Simulation summary

cubic AgCu2 (space group Fd-3m) by WC → DOS within ~0.4 eV of E_F 0.316 states/eV per atom
orthorhombic Zr3Pd3Zn2Al (space group Amm2) by r2SCAN+SOC → DOS within ~0.4 eV of E_F 0.610 states/eV per atom
L12 TiAl3 (space group Pm-3m), Mo on the Ti site, substitution level 1/8 by r2SCAN+SOC → DOS within ~0.4 eV of E_F 0.547 states/eV per atom
Y4CuSeS2 (space group P2/m), Sc substituting for Y (next to 2 Cu, 3 S and 1 Se), 1 in 16 by hybrid DFT (HSE06) → DOS within ~0.4 eV of E_F 0.440 states/eV per atom
triclinic Pd4CuAg (space group P-1) by DFT-PBEsol → DOS within ~0.4 eV of E_F 1.291 states/eV per atom
Ba2Zn4AlSn3 (space group P-4m2) by DFT-PBEsol (remark: doubtful) → DOS within ~0.4 eV of E_F 0.274 states/eV per atom
tetragonal FePd9Ag2 (space group P4/mmm) by DFT (r2SCAN) → DOS within ~0.4 eV of E_F 0.801 states/eV per atom, spin polarization near E_F -25.90 %, largest atomic spin magnetic moment 3.509 μB
W3ReSe8 (space group Imm2), S substituting for Se (site 4 of 4), 1 in 16 by GFN1-xTB (tight binding) → DOS within ~0.4 eV of E_F 0.201 states/eV per atom
hexagonal TiCu2 (space group P6/mmm), Mg on the Ti site, substitution level 1/9 by vdW-DF3-opt1 → DOS within ~0.4 eV of E_F 0.666 states/eV per atom
tetragonal V4SbSe8 (space group I-4m2) by DFT (r2SCAN) → DOS within ~0.4 eV of E_F 0.485 states/eV per atom, spin polarization near E_F -27.54 %, largest atomic spin magnetic moment 1.175 μB
skutterudite YRu4P12 by TPSS → DOS within ~0.4 eV of E_F 0.177 states/eV per atom
monoclinic AgCu2O4 (space group C2/c), Pt on the Cu site, substitution level 1/8 by N12 → DOS within ~0.4 eV of E_F 0.415 states/eV per atom